According to harmonic transition-state theory on optB88-vdW//rev-vdW-DF2, the reaction MoO(Cp)* → Mo(Cp)* + O* on Mo(110) (remark: the same calculation in rev-vdW-DF2 missed its lab check on barriers; an adsorbate's ring lies on the surface, and has nearly left its metal; the barrier may be too low, as DFT didn't follow the whole path) has a log₁₀(k_−1/s⁻¹), reverse step, per site with θ = 1 for each reacting adsorbate, T = 300 °C of 6.7. At the transition-state theory on rev-vdW-DF2//r²SCAN+rVV10 level, the ligand transfer O* + SO2Cl2 → O-SO2Cl* + Cl*, which hands Cl to a top W atom (originally bonded to 5 O) on bare m-WO3(001) surface (1.08 nm² cell) (remark: not checked against measurements) shows a log10 of the reaction rate per free site (s⁻¹) from the gas at 1 Torr and 150 °C of -13.6, a log10 of the reaction rate per free site (s⁻¹) from the gas at 1 Torr and 250 °C of -10.9, a log10 of the reaction rate per free site (s⁻¹) from the gas at 1 Torr and 350 °C of -9.1, a log10 k (k in s⁻¹) at 150 °C, starting from the adsorbed state of -8.0, a log10 k (k in s⁻¹) at 250 °C, starting from the adsorbed state of -4.1 and a log10 k (k in s⁻¹) at 350 °C, starting from the adsorbed state of -1.4. According to DFT (r2SCAN), an O atom (bonded to 2 In and 2 Zn; 2.84 Å from the defect) at an O vacancy holding two H (charge +2; as one H on metal and a hydroxyl; the missing O was bonded to 2 In, 1 Ga and 1 Zn; nearest metals In at 2.2 Å, Zn at 2.2 Å, In at 2.3 Å, Ga at 2.3 Å and In at 3.4 Å) in amorphous multicomponent oxide with In, Ga and Zn cations in a mole ratio of 5:1:3 (remark: such values missed their lab check; a learned potential made the glass; the sign means little, as η is near 1) has a ¹⁷O NMR quadrupolar coupling parameter C_Q of -2.36 MHz and an electric field gradient asymmetry parameter of 0.98. According to HSE06 (partly with r²SCAN force constants) + T-matrix and Boltzmann transport, interstitial Al in 4H-SiC (P63mc) (4H polytype, charge +1, no free-carrier scattering, 1e20 defects/cm³) (remark: the same calculation in r2SCAN missed its lab check on dopants that give free carriers; the defect's scattering is probably a little low; from a small supercell, whose images affect the defect strongly) has an average phonon-defect scattering rate at 2 THz due to force-constant changes only of 0.22 ns⁻¹, an average phonon-defect scattering rate at 3 THz due to force-constant changes only of 1.2 ns⁻¹, an average phonon-defect scattering rate at 4 THz due to force-constant changes only of 4.7 ns⁻¹, an average phonon-defect scattering rate at 6 THz due to force-constant changes only of 62 ns⁻¹, an average phonon-defect scattering rate at 8 THz due to force-constant changes only of 120 ns⁻¹ and an average phonon-defect scattering rate at 12 THz due to force-constant changes only of 190 ns⁻¹.